Calculated properties

r2SCAN+rVV10 predicts that ordered MoTe$_{1.25}$S$_{0.75}$ (space group Cm) (+3% shear, axes [001] and [010]) has an energy relative to the unstrained cell of 3.855 meV/atom and a shear stress of 1.793 GPa.

MEAM (force field) predicts that CsCl-type CuZr (+4.5% strain along [111], no Poisson relaxation) has an energy relative to the unstrained cell of 20.05 meV/atom and a uniaxial stress, positive in tension of 7.721 GPa.

rVV10 predicts that C$_6$Cl$_2$N$_2$S$_4$ (space group P2$_1$/c) ((001) biaxial strain, ε = +2.4%) has an energy relative to the unstrained cell of 1.286 meV/atom and a mean in-plane stress, positive in tension of 0.497 GPa.

DFT-LDA predicts that a 2D form of ZrSe$_3$ (+1.2% in-plane biaxial strain) has an energy relative to the unstrained cell of 1.837 meV/atom and a mean in-plane stress, positive in tension of 1.351 N/m.

rev-vdW-DF2 predicts that WTiS2Se2 (space group P-6m2) (+2.4% biaxial strain in the (0001) plane) has an energy relative to the unstrained cell of 13.98 meV/atom and a mean in-plane stress, positive in tension of 4.607 GPa.

mBEEF gives Mg$_3$P$_2$ (space group C2/m) ((001) biaxial strain, ε = -1.6%) an energy relative to the unstrained cell of 4.685 meV/atom and a mean in-plane stress, positive in tension of -2.398 GPa.

MACE-MPA-0 (machine-learned potential) gives Hf3ZrO8 (space group P-4m2) (-1% biaxial strain in the (110) plane) an energy relative to the unstrained cell of 2.893 meV/atom and a mean in-plane stress, positive in tension of -4.174 GPa.

PET-MAD-S 1.6+D3(BJ) (machine-learned potential) gives Zr$_2$PtS$_6$ (space group P-31m) ((0001) biaxial strain, ε = +1%) an energy relative to the unstrained cell of 1.759 meV/atom and a mean in-plane stress, positive in tension of 1.270 GPa.

PET-OMAD-S (machine-learned potential) predicts that Mg$_2$Ti$_4$CN (space group P-3m1) (ε_[0001] = -2%, uniaxial) has an energy relative to the unstrained cell of 2.738 meV/atom and a uniaxial stress, positive in tension of -3.089 GPa.

PET-OMat-S (machine-learned potential) predicts that C14 PuOs$_2$ (+1.5% shear, axes [1-100] and [11-20]) has an energy relative to the unstrained cell of 0.547 meV/atom and a shear stress of 0.640 GPa.

r2SCAN meta-GGA gives Si$_2$CN$_4$ (space group Aea2) (ε_[010] = +0.5%, uniaxial) an energy relative to the unstrained cell of 0.404 meV/atom and a uniaxial stress, positive in tension of 1.949 GPa.

PET-OMat-S (machine-learned potential) gives H$_2$V$_2$O$_5$ (space group C2/m) ((001) biaxial strain, ε = -2.4%) an energy relative to the unstrained cell of 10.16 meV/atom and a mean in-plane stress, positive in tension of -6.309 GPa.

PET-OMat-S (machine-learned potential) gives Hf$_2$Ni$_4$ZnGa (space group P-3m1) (ε_[1-100] = +0.8%, uniaxial) an energy relative to the unstrained cell of 0.484 meV/atom and a uniaxial stress, positive in tension of 1.329 GPa.

GFN1-xTB (tight binding) gives h-BN (space group P63/mmc) (-4.5% biaxial strain in the (0001) plane, other dimensions held) an energy relative to the unstrained cell of 145.0 meV/atom and a mean in-plane stress, positive in tension of -63.35 GPa.

r2SCAN meta-GGA predicts that Sc$_5$Ag$_4$Zn (space group P4/mmm) (ε_[110] = -4.5%, uniaxial) (remark: doubtful) has an energy relative to the unstrained cell of 11.69 meV/atom.

PET-OMAD-S (machine-learned potential) gives InGa4AlN6 (space group P3) (-1.5% uniaxial strain along [0001]) an energy relative to the unstrained cell of 2.453 meV/atom and a uniaxial stress, positive in tension of -4.426 GPa.

MACE-MPA-0 (machine-learned potential) gives In$_3$Al$_2$GaN$_5$As (space group Cm) (ε_[010] = -1.5%, uniaxial) an energy relative to the unstrained cell of 1.307 meV/atom and a uniaxial stress, positive in tension of -1.887 GPa.

SevenNet-0 (machine-learned potential) gives Ga$_2$AlPAs$_2$ (space group Imm2) ((010) biaxial strain, ε = -3%) an energy relative to the unstrained cell of 15.50 meV/atom and a mean in-plane stress, positive in tension of -3.674 GPa.

MACE-MPA-0 (machine-learned potential) predicts that Ag$_7$Cu (space group P4/mmm) ((110) biaxial strain, ε = -2%) has an energy relative to the unstrained cell of 3.928 meV/atom and a mean in-plane stress, positive in tension of -1.952 GPa.

PET-OMat-S (machine-learned potential) predicts that white tin (Sn) (+2.4% strain along [001], no Poisson relaxation) has an energy relative to the unstrained cell of 4.139 meV/atom and a uniaxial stress, positive in tension of 1.836 GPa.

MACE-MPA-0 (machine-learned potential) gives ordered Cd$_{0.5}$Hg$_{0.5}$S$_{0.5}$Se$_{0.5}$ (space group P3m1) ((0001) biaxial strain, ε = -0.8%) an energy relative to the unstrained cell of 0.843 meV/atom and a mean in-plane stress, positive in tension of -0.594 GPa.

rMS-RPBEl gives AlGa4NP4 (space group R3m) (-3% biaxial strain in the (0001) plane) an energy relative to the unstrained cell of 22.10 meV/atom and a mean in-plane stress, positive in tension of -6.772 GPa.

PET-MAD-S 1.6 (machine-learned potential) gives Al2NbVO8 (space group Pmma) (+2.4% biaxial strain in the (001) plane, other dimensions held) an energy relative to the unstrained cell of 16.06 meV/atom and a mean in-plane stress, positive in tension of 8.878 GPa.

SOGGA predicts that LaIn2BiSe4 (space group P2/m) (+2.4% biaxial strain in the (010) plane) has an energy relative to the unstrained cell of 6.172 meV/atom and a mean in-plane stress, positive in tension of 1.518 GPa.